First-principles data

Within hybrid DFT (HSE06), a monoclinic Sc2Ta3C4(001) slab [C2/m] (slab thickness = 6.9 Å) is found to have a work function of 2.58 eV.

Within r2SCAN+rVV10, orthorhombic MnAl6 [Cmcm] is found to have a density of states within about 0.4 eV of the Fermi energy of 0.316 states/eV per atom.

Within r2SCAN+rVV10, a magnesium-for-hafnium substitution in monoclinic HfSe3 [P21/m] (x_Mg = 6.25%) (remark: doubtful: the cells may differ in a second way, such as a distortion that only some of them made, so their differences needn't come from the stated change) is found to have a mean dopant-site bond length (CN = 8) of 2.884 angstrom.

Within r2SCANh, a phosphorus-for-oxygen substitution in delafossite CuAlO2 [R-3m] (1 in every 14 substituted) is found to have a net spin magnetic moment per cell of 1 Bohr magnetons and a largest on-site spin moment of 0.255 Bohr magnetons.

Within DFT (PBEsol), triclinic Au3Sn3BiSb2 [P1] is found to have an E_form of -0.06 eV per atom.

Within r2SCAN+D3(BJ), an orthorhombic InGaAs2(010) slab [Pmc21] (slab thickness = 21.6 Å) is found to have a calculated E_gap of 0.71 eV. In the lab, Ga0.5In0.5As (alloy, F-43m) shows a band gap of 0.72 eV (polycrystal, 300 K, direct, n = 5e16 to 2.5e18 cm-3, photoconductivity).

The (010) surface of Cu2GeO3 [Cc] (5.3 Å film) was studied in HISS, where its valence band maximum below the vacuum level equals 7.09 eV.

monoclinic Sb3Se2 [C2/m] was studied in DFT (r2SCAN), where its calculated E_gap equals 0.00 eV.

Neutral palladium on the zirconium site in trigonal Hf3Zr3PdSb2 [P31m] (27-atom cell, chemical potentials of the pure elements) was studied in DFT (r2SCAN), where its energy of formation equals 1.50 eV.

Neutral germanium on the tellurium site (next to 2 Ag, 1 Ge and 3 Sn) in triclinic Ag2Sn3GeTe6 [P-1] (supercell of 36 atoms) was studied in DFT-LDA, where its density of states within about 0.4 eV of the Fermi energy equals 0.391 states/eV per atom.

Within hybrid DFT (HSE06), the (100) surface of SrRh2Sn2 [P4/nmm] (4.5 Å film) is found to have a density of states within about 0.2 eV of the Fermi energy of 0.361 states/eV per atom.

Ti4Co3IrGe4 [Pm] was studied in hybrid DFT (HSE06), where its density of states within about 0.4 eV of the Fermi energy equals 0.447 states/eV per atom and its mixing energy relative to TiIrGe and TiCoGe in the Pnma structure equals 5.983 meV/atom.

A neutral copper vacancy in cubic CuZnBi [F-43m] (supercell of 24 atoms) was studied in HSE12s, where its density of states within about 0.4 eV of the Fermi energy equals 0.281 states/eV per atom.

Y2O3 [C2/m] was studied in DFT (PBEsol), where its θD from the mean sound velocity equals 425.9 K. In the lab, Y2O3 (cubic, Ia-3) shows a Debye temperature of 465 K (single crystal).

Within MS1, a bismuth-for-tin substitution in tetragonal Au8Sn [I4/mmm] (1 in every 8 substituted) (remark: doubtful: it includes the strain energy of another functional's geometry) is found to have an energy of substitution of 0.71 eV.

A nitrogen-for-oxygen substitution (next to 2 H) in monoclinic H2FePO5 [C2/c] (x_N = 3.33%) was studied in TASK (remark: not the ground state), where its net spin magnetic moment per cell equals 28.95 Bohr magnetons and its largest on-site spin moment equals 4.305 Bohr magnetons.

Within r2SCAN+D3(BJ), a neutral rubidium vacancy in cubic RbK2Bi [Fm-3m] (supercell of 32 atoms) is found to have a net spin magnetic moment per cell of 1 Bohr magnetons and a largest on-site spin moment of 0.134 Bohr magnetons.

Within hybrid DFT (HSE06), monoclinic Ru3Ir8 [C2/m] is found to have a density of states within about 0.4 eV of the Fermi energy of 0.721 states/eV per atom.

an orthorhombic CaH2F4(010) slab [Fddd] (slab thickness = 7.5 Å) was studied in DFT (PBEsol), where its valence band maximum below the vacuum level equals 8.62 eV.

Within BEEF-vdW, trigonal Ti2CoNi2Si4 [P3m1] is found to have a calculated E_gap of 0.00 eV.

Within DFT (r2SCAN), a (100) surface slab of Rb2NbO3F (around 10 angstroms thick, outermost rubidium swapped out for sodium) is found to have a valence band maximum below the vacuum level of 4.92 eV.

Within PBEsol+SOC, a tetragonal Mn2FeB2(101) slab [P4/mbm] (slab thickness = 5.1 Å) is found to have a specific surface energy of 3.48 J/m².

Neutral platinum on the zinc site (8-fold site) in tetragonal Mg5PtZn4 [P4/mmm] (supercell of 40 atoms) was studied in hybrid DFT (HSE06), where its density of states within about 0.4 eV of the Fermi energy equals 0.257 states/eV per atom.

a trigonal In3Sb2(10-10) slab [P-3m1] (slab thickness = 8.5 Å) was studied in hybrid DFT (HSE06) (remark: doubtful), where its work function equals 4.37 eV.

Within hybrid DFT (HSE06), Ag substituting for Pd in Ti2Pd2Ni2InAl [P-4m2] (1 in 8) is found to have a density of states within about 0.4 eV of the Fermi energy of 0.529 states/eV per atom.

Fe4Al3Si [P4/mmm] was studied in PBEsol+SOC, where its magnetic moment equals 0.23 μB per atom.

Within Stillinger-Weber (force field), orthorhombic CdZn4Se4Te [Imm2] is found to have a volume of 24.8 Å3/atom.

A sheet of TaPtS2Se2 [Cm] (1 layer) was studied in r2SCAN+D3(BJ), where its mean nearest-neighbor separation equals 2.441 angstrom, its vertical distance between the top and bottom atoms equals 3.208 angstrom, its lattice parameter a equals 3.496 angstrom and its length of lattice vector b equals 5.987 angstrom.

an orthorhombic MnFe4Ni(010) slab [Amm2] (slab thickness = 8.5 Å) was studied in DFT (PBEsol), where its magnetic moment equals 2.08 μB per atom.

A nickel-for-iron substitution in orthorhombic FePt2Cu [Pmmm] (1 in every 8 substituted) was studied in DFT (r2SCAN) (remark: doubtful), where its energy of substitution equals 0.51 eV.

Within DFT (PBEsol), a cubic Y2FeGa6(111) slab [Fm-3m] (slab thickness = 14.8 Å) is found to have a work function of 4.23 eV.

Within DFT (r2SCAN), hexagonal MnAu3 [P63/mmc] (remark: not the ground state) is found to have an E_form of -0.22 eV per atom.